Within r2SCAN+rVV10, Zn4/Ta(110) (lowest heaped or upright form) is found to have a shortest Zn-Zn distance within the cluster of 2.47 Å, a shortest distance to a surface Ta atom of 2.67 Å, a net Bader charge on the cluster of -0.81 e, a net Hirshfeld spin moment on the cluster of 0.0 μB and an adhesion energy against the free cluster frozen in this shape (positive if bound) of 6.24 eV. Zn5/Cu(111) (lowest heaped or upright form) was studied in r2SCAN+rVV10, where its shortest Zn-Zn distance within the cluster equals 2.48 Å, its shortest distance to a surface Cu atom equals 2.41 Å, its net Bader charge on the cluster equals 0.57 e, its net Hirshfeld spin moment on the cluster equals 0.0 μB and its adhesion energy against the free cluster frozen in this shape (positive if bound) equals 6.86 eV.